DFT results

GaTiSi (space group Cmcm), (001)-plane biaxial strain: +1.2% by PBEsol+DMFT => largest lasting moment of a d shell in the paramagnet 0.105 μB, largest instantaneous moment of a d shell 1.636 μB, mass enhancement of the quasiparticles 1.128
HfRuAl2 (space group F-43m) by PBEsol+DMFT => largest lasting moment of a d shell in the paramagnet 0.038 μB, largest instantaneous moment of a d shell 1.466 μB
PtRuO4 (space group Cmmm), P = 2 GPa by PBEsol+DMFT => largest lasting moment of a d shell in the paramagnet 1.264 μB, largest instantaneous moment of a d shell 1.845 μB
GaCoMg (space group I4mm) by PBEsol+DMFT => largest lasting moment of a d shell in the paramagnet 0.364 μB, largest instantaneous moment of a d shell 1.365 μB, mass enhancement of the quasiparticles 1.702
Nb2TiCN2 (space group I4/mmm) by PBEsol+DMFT => largest lasting moment of a d shell in the paramagnet 0.071 μB, largest instantaneous moment of a d shell 1.609 μB, mass enhancement of the quasiparticles 1.109
InCo2Cr (space group Fm-3m) by PBEsol+DMFT => largest lasting moment of a d shell in the paramagnet 3.169 μB, largest instantaneous moment of a d shell 3.504 μB
Mn3Ge (space group I4/mmm), +1% biaxial strain in the (100) plane by PBEsol+DMFT (remark: not the ground state) => largest lasting moment of a d shell in the paramagnet 2.021 μB, largest instantaneous moment of a d shell 2.637 μB
Y3PdIn2 (space group P-3m1) by PBEsol+DMFT => largest lasting moment of a d shell in the paramagnet 0.026 μB, largest instantaneous moment of a d shell 0.744 μB, mass enhancement of the quasiparticles 1.006
GaCoOsHf (space group F-43m) by PBEsol+DMFT => largest lasting moment of a d shell in the paramagnet 0.120 μB, largest instantaneous moment of a d shell 1.425 μB, mass enhancement of the quasiparticles 1.366
V4I5Br3 (space group Cm) by PBEsol+DMFT (remark: not the ground state) => largest lasting moment of a d shell in the paramagnet 3.016 μB, largest instantaneous moment of a d shell 3.110 μB
PtFe2Pd (space group P4/mmm) by PBEsol+DMFT => largest lasting moment of a d shell in the paramagnet 2.736 μB, largest instantaneous moment of a d shell 2.907 μB
PdCl4 (space group I41md) by PBEsol+DMFT => largest lasting moment of a d shell in the paramagnet 0.023 μB, largest instantaneous moment of a d shell 1.063 μB
CuCaO2 (space group P4/mmm) by PBEsol+DMFT => largest lasting moment of a d shell in the paramagnet 0.240 μB, largest instantaneous moment of a d shell 0.793 μB, mass enhancement of the quasiparticles 2.098
MgNiPtZn (space group F-43m) by PBEsol+DMFT => largest lasting moment of a d shell in the paramagnet 0.100 μB, largest instantaneous moment of a d shell 0.887 μB, mass enhancement of the quasiparticles 1.257
Ti2SiPTe2 (space group P-4m2) by PBEsol+DMFT => largest lasting moment of a d shell in the paramagnet 0.102 μB, largest instantaneous moment of a d shell 1.610 μB, mass enhancement of the quasiparticles 1.128
MoHfSe2Te2 (space group P-6m2) by PBEsol+DMFT => largest lasting moment of a d shell in the paramagnet 0.098 μB, largest instantaneous moment of a d shell 1.819 μB, mass enhancement of the quasiparticles 1.047